- orthorhombic rubidium lutetium zinc oxide (RbLuZnO3) (Cmcm, no. 63): r2SCAN VB1–VB2 splitting 0.00 eV